Calculated properties

[r²SCAN+rVV10] Nb adatom at a close-packed Cu(100) step (remark: this method missed its lab check on barriers; the adatom is metastable, as it's lower once it enters or rearranges the surface; functionals disagree on its spin): hopping barrier on the upper terrace = 0.533 eV, hopping barrier along the step's foot = 0.306 eV, barrier for descending the step by a hop, from its upper edge = 1.135 eV, Ehrlich-Schwoebel barrier by a hop (descent saddle less terrace saddle) = 0.715 eV, barrier for descending the step by exchange, from its upper edge = 0.379 eV, Ehrlich-Schwoebel barrier by exchange (descent saddle less terrace saddle) = -0.041 eV
[r²SCAN with HSE06 band edges] cubic SrTiO3, Co_Sr defect (remark: less sure for a partly filled d or f shell; the host's gap is unsure; this method missed its lab check): transition level above valence band (0/-1) = 2.90 eV, transition level below conduction band (0/-1) = 0.44 eV